We ran r²SCAN on Ca₂AgIrO₆ [P1, #1] and found that its average spin moment per Ag atom including induced moments is 0.43 μB and its average spin moment per Ir atom including induced moments is 2.28 μB.
We ran r²SCAN on SrFe2Al10 [Cmcm] (remark: With all its spins parallel, the crystal lies 6.8 meV per spin above this order in r2SCAN, which is far less than in the model. So its spins don't follow the model, and none of these values can be relied on) and found that its average spin moment per Fe atom including induced moments is 1.19 μB.
When La₅Tc₂O₁₂ [C2/m, #12] is calculated with r²SCAN, the average spin moment per Tc atom including induced moments is 1.77 μB.
When orthorhombic perovskite sodium nickel trifluoride is calculated with r2SCAN+U, the average spin moment per Ni atom including induced moments is 2 μB.
When Rb₃TcO₃ [Cmcm, #63] is calculated with r²SCAN, the average spin moment per Tc atom including induced moments is 2 μB.
When Sc₂ZrZn₅ [I4/mmm, #139] is calculated with r²SCAN, the average spin moment per Sc atom including induced moments is 0.26 μB.
We ran r²SCAN on Sr₂NiRh₃ [R-3m, #166] and found that its average spin moment per Ni atom including induced moments is 1.47 μB.
When C₂₀H₂₈CoN₄O₁₂ [P-1, #2] is calculated with r2SCAN+rVV10, the average spin moment per Co atom including induced moments is 3 μB.
When CrVI₆ [C2/c, #15] is calculated with r2SCAN+U+rVV10, the average spin moment per Cr atom including induced moments is 3 μB and the average spin moment per V atom including induced moments is 2 μB.
When LiMnTiO4 [C2/c] is calculated with r2SCAN+U, the average spin moment per Mn atom including induced moments is 4 μB.
We ran r²SCAN on SrSc₂In₂ [P4/mbm, #127] and found that its average spin moment per Sc atom including induced moments is 0.41 μB.
We ran r2SCAN+U on LiFeMo₂O₈ [P-1, #2] and found that its average spin moment per Fe atom including induced moments is 5 μB.
When CoW₂Cl₁₀ [Cc, #9] is calculated with r2SCAN+U+rVV10, the average spin moment per Co atom including induced moments is 3 μB.
We ran r2SCAN+rVV10 on K₂RuBr₆ [C2/m, #12] and found that its average spin moment per Ru atom including induced moments is 2 μB.
When Ca₂MnWO₆ [R3, #146] is calculated with r2SCAN+U, the average spin moment per Mn atom including induced moments is 5 μB.
We ran r²SCAN on gadolinium ferrite perovskite and found that its average spin moment per Gd atom including induced moments is 6.99 μB and its average spin moment per Fe atom including induced moments is 4.71 μB.
When CrSbO4 [P21/c] is calculated with r2SCAN+U, the average spin moment per Cr atom including induced moments is 3 μB.
When TlFeO3 [Pnma] is calculated with r²SCAN, the average spin moment per Fe atom including induced moments is 4.74 μB.
We ran r2SCAN+U on CeCrZrO6 [P42nm] and found that its average spin moment per Cr atom including induced moments is 2 μB.
We ran r2SCAN+U on ZnFe₂F₆ [P2₁/c, #14] and found that its average spin moment per Fe atom including induced moments is 4 μB.
We ran r²SCAN on MnSbO [P4/nmm, #129] and found that its average spin moment per Mn atom including induced moments is 4.46 μB.
We ran r²SCAN on Y₂MnFeGe₂C [Cm, #8] and found that its average spin moment per Mn atom including induced moments is 2.87 μB and its average spin moment per Fe atom including induced moments is 1.97 μB.
When CrZrTiO₆ [P4₂nm, #102] is calculated with r2SCAN+U, the average spin moment per Cr atom including induced moments is 2 μB.
When CaIrBr₆ [C2/m, #12] is calculated with r2SCAN+rVV10, the average spin moment per Ir atom including induced moments is 1 μB.